First-principles data

Crystal & Case & Theory & Remark & Outward kinetic energy left to the SiCl once it has escaped (estimated after a recoil of 10.13 eV) [eV] & Outward kinetic energy left to the SiCl once it has escaped (estimated after a recoil of 11.38 eV) [eV] \\
\hline
initially bare Si(100), with buckled dimers (p(2×2)), then modified (added HCl: 3.4 per nm²) & recoil ejection of SiCl from the surface, kick along the outward normal to the group SiCl as a whole, which has 3 Si-Si bonds to the surface and whose Si lies 1.95 Å below the highest atom, 1.18 nm² cell at 0 K & r2SCAN molecular dynamics & not checked against measurements & 0.52 & 3.06 \\